LDA predicts that a neutral Cu vacancy (V_{Cu}) in Zr₂CuS₄ (I4₁/amd) (supercell of 28 atoms) has a DOS near E_F (about ±0.4 eV) of 0.359 states/eV per atom. PBEsol gives a neutral vanadium vacancy (Vac_{V}) in VTa₂NbC₄ (R3m) (supercell of 32 atoms) a DOS near E_F (about ±0.4 eV) of 0.354 states/eV per atom. PBEsol predicts that La₂Au₃Zn₆ (P31m) has a DOS near E_F (about ±0.4 eV) of 0.572 states/eV per atom. vdW-DF3-opt1 gives NbMo2Pt4Al4 (Cm) (remark: doubtful: the average over energy may be far from the value at the Fermi level itself, and can even change the other way) a DOS near E_F (about ±0.4 eV) of 0.600 states/eV per atom. PBEsol gives Sc₄IrPd₃ (P4/mmm) a DOS near E_F (about ±0.4 eV) of 0.667 states/eV per atom. r2SCAN predicts that a Si dopant on a Nb site (Si_{Nb}) in β-Nb₂C (substituted fraction x = 1/18) has a DOS near E_F (about ±0.4 eV) of 0.410 states/eV per atom. r2SCAN gives a Cu dopant on a Fe site (Cu_{Fe}) (site 3 of 3) in Fe₄CoNi₁₁ (P4/mmm) (12.5% Cu doping) a DOS near E_F (about ±0.4 eV) of 0.612 states/eV per atom, a spin polarization near E_F of -58.56 %, a total spin magnetic moment of the cell of 39.92 μ_B and a maximum spin magnetic moment on a single atom of 3.123 μ_B. PBEsol gives YRh2Sn (P63/mmc) a DOS near E_F (about ±0.4 eV) of 0.753 states/eV per atom. HSEsol predicts that neutral antisite N on the P sublattice (N_{P}) in InB₄N₄P (R3m) (supercell of 40 atoms) has a DOS near E_F (about ±0.4 eV) of 0.105 states/eV per atom. optB88-vdW gives a neutral C vacancy (V_{C}) (site 1 of 2) in Nb₂TiC₃ (C2/m) (supercell of 36 atoms) a DOS near E_F (about ±0.4 eV) of 0.318 states/eV per atom. HSEsol gives a Nb dopant on a Ti site (Nb_{Ti}) in TiTaCr₄ (F4̄3m) (substituted fraction x = 1/4) a DOS near E_F (about ±0.4 eV) of 0.442 states/eV per atom. r2SCAN predicts that an Y dopant on a Gd site (Y_{Gd}) (15-fold site) in Gd₂Ni₁₂As₇ (P6̄) (substituted fraction x = 1/4) has a DOS near E_F (about ±0.4 eV) of 0.563 states/eV per atom, a spin polarization near E_F of -3.50 %, a total spin magnetic moment of the cell of 21.63 μ_B and a maximum spin magnetic moment on a single atom of 7.110 μ_B. SCAN+rVV10 predicts that a neutral P vacancy (V_{P}) in SrLa₂P (Cm) (supercell of 36 atoms) has a DOS near E_F (about ±0.4 eV) of 1.306 states/eV per atom. HISS predicts that a Sn dopant on an In site (Sn_{In}) in Zr₂InC (R3̄m) (substituted fraction x = 1/7) has a DOS near E_F (about ±0.4 eV) of 0.203 states/eV per atom. optB86b-vdW predicts that TaW₃S₃Se₅ (P1) has a DOS near E_F (about ±0.4 eV) of 0.305 states/eV per atom. r2SCAN predicts that In substituting for Mg (20-fold site) in MgNi3 (C2/m) (1 in 9) has a DOS near E_F (about ±0.4 eV) of 0.931 states/eV per atom, a spin polarization near E_F of -48.22 %, a total spin magnetic moment of the cell of 11.81 μ_B and a maximum spin magnetic moment on a single atom of 0.512 μ_B. PBEsol gives a Si dopant on a Sb site (Si_{Sb}) in AgCuSb (P4/nmm) (substituted fraction x = 1/8) a DOS near E_F (about ±0.4 eV) of 0.313 states/eV per atom. PBEsol predicts that Fe₁₃SnGe₂ (P4/mmm) has a DOS near E_F (about ±0.4 eV) of 0.926 states/eV per atom, a spin polarization near E_F of -15.74 %, a maximum spin magnetic moment on a single atom of 2.478 μ_B and a ΔE_mix vs. Pm3̄m Fe₁₃Ge₃ and Pm3̄m Fe₁₃Sn₃ of 11.45 meV/atom. r2SCAN gives a Re dopant on a Mn site (Re_{Mn}) in Y₃Mn₂Ni₇ (C2/m) (substituted fraction x = 1/6) a DOS near E_F (about ±0.4 eV) of 0.729 states/eV per atom, a spin polarization near E_F of -20.10 %, a total spin magnetic moment of the cell of 22.32 μ_B and a maximum spin magnetic moment on a single atom of 3.643 μ_B. r2SCAN predicts that a neutral As vacancy (V_{As}) (site 1 of 3) in Ca₂Pt₃CuAs₄ (P4̄m2) (supercell of 30 atoms) has a DOS near E_F (about ±0.4 eV) of 0.386 states/eV per atom. r2SCAN predicts that a neutral Mg vacancy (V_{Mg}) (4-fold site) in Mg₅Zn₄Al₄ (P1̄) (supercell of 26 atoms) has a DOS near E_F (about ±0.4 eV) of 0.356 states/eV per atom. MN15-L predicts that Ti substituting for Y in Y3Fe4Si4 (I-42m) (1 in 9) has a DOS near E_F (about ±0.4 eV) of 0.758 states/eV per atom. PBEsol gives a Pt dopant on a Ni site (Pt_{Ni}) in Rh₃Ni (Pm3̄m) (substituted fraction x = 1/8) a DOS near E_F (about ±0.4 eV) of 1.501 states/eV per atom, a spin polarization near E_F of -4.02 % and a maximum spin magnetic moment on a single atom of 0.835 μ_B. PBEsol gives a Mg dopant on an Al site (Mg_{Al}) in B2 NiAl (substituted fraction x = 1/16) a DOS near E_F (about ±0.4 eV) of 0.454 states/eV per atom. r2SCAN gives ZrNbCN (P3m1) a DOS near E_F (about ±0.4 eV) of 0.262 states/eV per atom. HSE06 gives Si substituting for Al (site 4 of 7) in Ru2Pt5AgAl7 (Cm) (1 in 21) (remark: doubtful: it relaxed to a cell whose proportions differ from the given one's by over 8%) a DOS near E_F (about ±0.4 eV) of 0.352 states/eV per atom. PBEsol gives Nb₅Mo (P4/mmm) a DOS near E_F (about ±0.4 eV) of 1.171 states/eV per atom. HSE06 gives a Li dopant on a Cu site (Li_{Cu}) (site 1 of 3) in Co₇Cu₃ (P3m1) (16.7% Li doping) (remark: doubtful: the cell isn't fully relaxed) a DOS near E_F (about ±0.4 eV) of 0.346 states/eV per atom, a spin polarization near E_F of -33.25 %, a total spin magnetic moment of the cell of 27.41 μ_B and a maximum spin magnetic moment on a single atom of 2.184 μ_B. LDA predicts that VPt₈ (I4/mmm) has a DOS near E_F (about ±0.4 eV) of 1.012 states/eV per atom. HSE06 predicts that a P dopant on a Se site (P_{Se}) (next to 2 Ca and 4 La) in CaLa₃Se₄ (Cmmm) (substituted fraction x = 1/16) has a DOS near E_F (about ±0.4 eV) of 0.389 states/eV per atom. GAM predicts that a neutral Al vacancy (V_{Al}) (next to 6 Al, 2 Au and 2 Pd) in PdAu₂Al₆ (C2/m) (supercell of 45 atoms) has a DOS near E_F (about ±0.4 eV) of 0.334 states/eV per atom. HSE12s gives ordered Hf₀.₅Ti₁.₅CrIr (I4mm) a DOS near E_F (about ±0.4 eV) of 0.537 states/eV per atom.